HSE06 hybrid DFT predicts that a Ti dopant on an In site (6-fold site) in brownmillerite-type Sr2In2O5 (substituted fraction x = 1/8) (remark: doubtful: it includes the strain energy of another functional's geometry) has a ΔE_sub of -4.06 eV. PET-MAD-S 1.6 (machine-learned potential) predicts that Au2 S1 Se3 Sn1 Sr1 (space group No. 1) has a G_VRH of 8.28 GPa, an isotropic Young's modulus in the Voigt–Reuss–Hill (VRH) scheme of 22.33 GPa, a maximum phonon frequency at Γ (simulation cell) of 320.5 cm-1, a VRH Poisson's ratio of 0.348, a polycrystalline longitudinal elastic wave velocity v_l of 2.340 km s⁻¹ and a S-wave velocity of the polycrystalline material of 1.129 km s⁻¹. DFT (PBEsol) gives In5N3P2 (space group R3m) (remark: without LO-TO splitting) a highest optical phonon frequency at Γ of 534 cm-1. N12 predicts that a neutral S-site vacancy (site 2 of 3) in Mn2 S6 Ti1 (space group No. 164) (supercell of 36 atoms) (remark: doubtful: the moment doesn't fit the electron count, so bands are partly filled on this k-mesh) has a total spin moment per cell of 23.43 μB and a maximum spin magnetic moment on a single atom of 2.834 μB. EAM (force field) predicts that Mo3 Ta1 Ti2 (space group No. 99) has an average volume per atom of 16.5 Å^3/atom. SevenNet-0 (machine-learned potential) gives Pb1 Se1 Sn4 Te4 (space group No. 139) a G_VRH of 20.43 GPa, an isotropic Young's modulus in the Voigt–Reuss–Hill (VRH) scheme of 51.83 GPa, an elastic stiffness c11 of 65.14 GPa, an elastic stiffness c12 of 40.00 GPa, an elastic stiffness c13 of 5.85 GPa and an elastic stiffness c33 of 102.2 GPa. DFT (PBEsol) predicts that a neutral Fe vacancy in C15 ZrFe2 (space group Fd-3m) (24-atom cell) has a mean outward displacement of first-shell atoms from the defect site of -0.009 Å and a maximum displacement of a host atom from its unrelaxed position of 0.024 Å. r²SCAN+SOC predicts that a Nb dopant on a Zr site in Hf2 N4 Ti1 Zr1 (space group No. 123) (substituted fraction x = 1/4) (remark: doubtful: it includes the strain energy of another functional's geometry) has a ΔE_sub of 1.39 eV. HSE06 hybrid DFT predicts that a N dopant on a C site in C4 Nb1 Ta4 (space group No. 87) (substituted fraction x = 1/16) has an electronic density of states near the Fermi level (within about 0.4 eV) of 0.268 states/eV per atom. MS-B86bl gives the (100) face of Ge1 Pt2 Sn1 (space group No. 59) (film 4.0 angstroms in thickness) an electronic density of states near the Fermi level (within about 0.2 eV) of 0.574 states/eV per atom. N12 gives a neutral Ca-site vacancy (5-fold site) in Ca4 Pt3 (space group No. 166) (supercell of 28 atoms) an electronic density of states near the Fermi level (within about 0.4 eV) of 0.333 states/eV per atom. DFT (PBEsol) gives Cu substituting for Co (site 1 of 2) in Y5Co2Si (space group Fmmm) (1 in 8) a ΔE_sub of -0.10 eV. HSE06+D3 predicts that a 2D sheet of Ca1 P1 S3 (space group No. 148) (1 monolayer) has a valence band maximum below the vacuum level of 7.56 eV. DFT (PBEsol) gives ZrTi3W2Si4 (space group Amm2) an electronic density of states near the Fermi level (within about 0.4 eV) of 0.448 states/eV per atom, a G_VRH of 123.4 GPa, an isotropic Young's modulus in the Voigt–Reuss–Hill (VRH) scheme of 304.1 GPa, a maximum phonon frequency at Γ (simulation cell) of 498.8 cm-1, a ΔH_mix relative to Ti2WSi2 (P4/mbm) and Zr2WSi2 (P4/mbm) of 22.16 meV/atom and a VRH Poisson's ratio of 0.232. MS-B86bl predicts that neutral Te on the Ga site (site 1 of 2) in Ga3 In5 Te8 (space group No. 139) (supercell of 32 atoms) has an electronic density of states near the Fermi level (within about 0.4 eV) of 0.394 states/eV per atom. HISS gives the (10-10) face of F6 Hf1 Mn1 (space group No. 148) (film 6.7 angstroms in thickness) a valence band maximum below the vacuum level of 9.41 eV.